Q: What does HSE06 on r2SCAN geometries give for substitutionally C-doped InAlP2 (P-4m2, 3.12% of P sites, 6.8×10²⁰ cm⁻³) (ordered alloy, periodic array of neutral dopants, at the undoped r2SCAN lattice, no spin-orbit coupling) (remark: not checked against measurements)?
A: The band velocity relative to the undoped band's (corrected for the array's band folding, at the Fermi surface) is 1, the spectral weight kept by the unfolded band (at the Fermi surface) is 98 %, the share of the band on C (at the Fermi surface) is 2.4 % and the share of the band on the replaced atom before doping (at the Fermi surface) is 2.4 %.

Q: What does HSE06 give for W on Cd's site in wurtzite CdSe (P63mc) (remark: unreliable, as a larger cell changes the relaxation energy greatly)?
A: The relaxation energy (hole capture at charge +1) is 0.39 eV.

Task: estimate the B3LYP-D4/C-PCM result for the second transition state in the aqueous cleavage of the Si-B bond of SiF3-BH3⁻ (a cluster model of boron-doped silicon) by F⁻ (3 further explicit waters, etchant at 1 mol/L, associative path; at this point: H transfer) (remark: continuum solvation is poor at so high a charge).
Answer: Si-B distance (bond to the leaving group) 2.050 Å and magnitude of the imaginary frequency 1098 cm-1

Q: What does rev-vdW-DF2 give for CCHCHC(a) → CHCHC(a) + C(a) on the platinum (111) surface (remark: not checked against measurements)?
A: The reaction energy (each species adsorbed separately) is 0.48 eV.

Q: What does r2SCAN+rVV10 with HSE06 band edges give for an interstitial Ag atom (Ag_i) in triclinic ordered GeSe0.25S0.75 (P-1) (an ordered alloy) (remark: a lower state may be missing; such peaks were too low in GaN)?
A: The emission peak if radiative (hole capture at charge -1) is 0.68 eV.

Q: What does RPBE-D3//r2SCAN+rVV10 give for HNMe2 adsorbed on bare Si(111), with adatoms and rest atoms (2×2) (coverage 0.65 per nm², intact) (remark: the same calculation in r2SCAN+rVV10 missed its lab check)?
A: The adsorption energy (negative if bound) is -1.02 eV.

Task: estimate the optB88-vdW//rev-vdW-DF2 result for Cl/WSi2(112) (tetragonal, Si termination, W precoverage 18.5 nm⁻²) (1.24 nm² cell) (remark: the same calculation in rev-vdW-DF2 missed its lab check on clean surfaces; the layer is metastable).
Answer: adsorption energy (negative if bound) -5.06 eV and change in adsorption energy from the clean surface (positive if weaker) -1.26 eV

Q: What does r2SCAN ΔSCF give for an O atom (neighbours In at 2.08 Å (which has 5 O), In at 2.12 Å (5 O), In at 2.21 Å (6 O), Zn at 2.25 Å (5 O); 3.72 Å from the defect) at an O vacancy holding two H (charge 0; as two H on metals; the missing O was bonded to 3 In; nearest metals In at 1.8 Å, In at 2.3 Å, In at 2.4 Å, In at 3.1 Å and In at 3.3 Å) in amorphous indium zinc oxide with an atomic In:Zn ratio of 5:1 (remark: not checked against measurements; a learned potential made the glass)?
A: The core-level O 1s binding-energy shift (relative to its element's mean in the defect-free film) is -0.30 eV.

Task: estimate the r²SCAN result for an O atom (bonded to 1 In, 1 Ga and 1 Zn; to 1 In, 1 Ga and 2 Zn without the defect; 2.54 Å from the defect) at an O vacancy (charge 0; the missing O was bonded to 2 In, 1 Ga and 1 Zn; nearest metals Ga at 1.6 Å, In at 1.9 Å, Zn at 2.3 Å, In at 2.7 Å and Ga at 3.0 Å) in amorphous In-Ga-Zn oxide (In:Ga:Zn = 1:1:2) (remark: such values missed their lab check; a learned potential made the glass; includes a lasting rearrangement of the glass).
Answer: quadrupole coupling C_Q of ¹⁷O 5.23 MHz and field-gradient asymmetry η 0.41

Q: What does CCSD(T)//ωB97X-D3(BJ) give for the gas-phase dissociative ionization e⁻ + SnMe3(iPr) → SnMe3 + iPr⁺ + 2 e⁻ (remark: not checked against measurements)?
A: The thermochemical threshold energy at 0 K is 10.16 eV.

Q: What does ωB97X-D3(BJ) give for the reactant complex of the gas-phase ligand exchange MoH2(EtCp)2 + AlCl3 → MoH(EtCp)2Cl + AlHCl2 (singlet)?
A: The Al-H distance (bond that the reaction forms) is 1.96 Å and the Al-H Mayer bond order (bond that the reaction forms) is 0.20.

Q: What does DD-PBE0 on HSE06 geometries give for Re at the Si position (Re_Si) in α-quartz O2Si (charge +2, spin 1/2, about C2 symmetry, nucleus: Si with 4 O at 1.58 to 1.73 Å, 3.28 Å from the atom with the most spin, mean of 2 alike)?
A: The net spin on the atom (in its Voronoi cell) is 0.002 electrons.

Task: estimate the RPBE-D3//r2SCAN+rVV10 result for C2H6 adsorbed on chlorinated rutile TiO2(110), with 2.6 terminal Cl and 2.6 bridging Cl per nm² (coverage 0.87 per nm², intact) (remark: not checked against measurements; depends on the slab's thickness).
Answer: adsorption energy (negative if bound) -0.45 eV

Task: estimate the r2SCAN ΔSCF on r2SCAN+rVV10 geometries result for a surface Co atom (bonded to H and 9 Co, and to Si of the adsorbate; 0.1 Å above the adsorbate-free surface's top heavy atom; one of 3 alike) beside the adsorbed product of the step SiH2* → SiH* + H* (earlier: SiH4 dissociates at its bond to H, then the fragment gives H to the face) on bare Co(0001) (coverage 1.19 per nm²) (remark: its lab check passed, but had no case like this; its calibration, in a metal, may not carry over; the product may have lower forms; about the mean of a spin-split line).
Answer: core-level Co 2p3/2 binding energy (from the Fermi level, calibrated to one measured line) 778.42 eV

Task: estimate the RPBE//r2SCAN+rVV10 result for the reaction HfCl2* + 2 F* → Hf vacancy + HfF2Cl2(g) at a top Hf atom (originally bonded to 6 F) on HfF4 surface with (-111) orientation (1.78 nm² cell) (remark: not checked against measurements).
Answer: desorption energy of the etch product 0.96 eV

Task: estimate the HISS result for fluorine interstitial close to the amorphous HfO2/amorphous InGa3Zn2O8 interface (5.4 Å into the amorphous InGa3Zn2O8 from interface 1, bonded to 1 Ga at charge +1, bonded to 2 Zn at charge -1, Fermi level at the VBM of amorphous InGa3Zn2O8, against F2 molecules) (remark: one site in one model; not checked against measurements).
Answer: formation energy (charge 0) -0.68 eV and formation energy (charge -1) 0.76 eV